crystal  space group  system  method  remark  net magnetization [μ_B/atom]
Ti2Ta2Ru5Ni  P4mm  -3.6% uniaxial strain along [100]  DFT-LDA  doubtful: the smearing may have much effect on the result  0.00